DFT results

According to r2SCAN+rVV10 with HSE06 band edges, WSSe/MoSSe bilayer has a band offset CBM(WSSe) − CBM(MoSSe) of 0.321 eV. At the r2SCAN+rVV10 with HSE06 band edges level, HfS2/PtTe2 bilayer (remark: unreliable, as it has next to no gap) shows a band offset CBM(HfS2) − CBM(PtTe2) of -0.712 eV. According to r2SCAN+rVV10 with HSE06 band edges, MgAl2S4/HfNCl bilayer has a band offset CBM(MgAl2S4) − CBM(HfNCl) of 1.19 eV. At the r2SCAN+rVV10 with HSE06 band edges level, WS2/PtSTe bilayer shows a band offset CBM(WS2) − CBM(PtSTe) of 0.00831 eV. According to r2SCAN+rVV10 with HSE06 band edges, MoTe2/WSe2 bilayer has a band offset CBM(MoTe2) − CBM(WSe2) of -0.228 eV. According to r2SCAN+rVV10 with HSE06 band edges, ZrSeS/HfSe2 bilayer has a band offset CBM(ZrSeS) − CBM(HfSe2) of -0.113 eV. According to r2SCAN+rVV10 with HSE06 band edges, SiH/HfS2 bilayer has a band offset CBM(SiH) − CBM(HfS2) of 2.25 eV. At the r2SCAN+rVV10 with HSE06 band edges level, PtTeS on ZrS2 shows a band offset CBM(PtTeS) − CBM(ZrS2) of -0.257 eV. According to r2SCAN+rVV10 with HSE06 band edges, GaS on SbI3 has a band offset CBM(GaS) − CBM(SbI3) of 0.510 eV. At the r2SCAN+rVV10 with HSE06 band edges level, In2Se3-oct/PtSe2 bilayer shows a band offset CBM(In2Se3-oct) − CBM(PtSe2) of -1.18 eV. At the r2SCAN+rVV10 with HSE06 band edges level, CdI2 on BiOI shows a band offset CBM(CdI2) − CBM(BiOI) of 1.21 eV. At the r2SCAN+rVV10 with HSE06 band edges level, ZrSSe/PtSTe bilayer (remark: unreliable, as it has next to no gap) shows a band offset CBM(ZrSSe) − CBM(PtSTe) of -0.969 eV. According to r2SCAN+rVV10 with HSE06 band edges, WTeSe/MoSe2 bilayer has a band offset CBM(WTeSe) − CBM(MoSe2) of -0.0972 eV. According to r2SCAN+rVV10 with HSE06 band edges, MoS2/MoSeTe bilayer has a band offset CBM(MoS2) − CBM(MoSeTe) of -0.682 eV. At the r2SCAN+rVV10 with HSE06 band edges level, PtSeS on PtSeTe shows a band offset CBM(PtSeS) − CBM(PtSeTe) of -0.552 eV. According to r2SCAN+rVV10 with HSE06 band edges, PtSeS on MoSeTe has a band offset CBM(PtSeS) − CBM(MoSeTe) of -1.00 eV. According to r2SCAN+rVV10 with HSE06 band edges, PtSSe/PdS2 bilayer has a band offset CBM(PtSSe) − CBM(PdS2) of 0.120 eV. At the r2SCAN+rVV10 with HSE06 band edges level, WTeSe/PdSe2 bilayer shows a band offset CBM(WTeSe) − CBM(PdSe2) of -0.243 eV. At the r2SCAN+rVV10 with HSE06 band edges level, MoTeS on PdS2 shows a band offset CBM(MoTeS) − CBM(PdS2) of -0.691 eV. According to r2SCAN+rVV10 with HSE06 band edges, HfS2/WTe2 bilayer (remark: unreliable, as it has next to no gap) has a band offset CBM(HfS2) − CBM(WTe2) of -1.15 eV. At the r2SCAN+rVV10 with HSE06 band edges level, PtSTe/PtS2 bilayer shows a band offset CBM(PtSTe) − CBM(PtS2) of 0.260 eV. At the r2SCAN+rVV10 with HSE06 band edges level, MoO3/HfSeS bilayer (remark: unreliable, as it has next to no gap) shows a band offset CBM(MoO3) − CBM(HfSeS) of -0.858 eV. According to r2SCAN+rVV10 with HSE06 band edges, HfS2 on ZrSeS has a band offset CBM(HfS2) − CBM(ZrSeS) of -0.00558 eV. According to r2SCAN+rVV10 with HSE06 band edges, MoTeS/PtTe2 bilayer (remark: unreliable, as it has next to no gap) has a band offset CBM(MoTeS) − CBM(PtTe2) of -0.566 eV.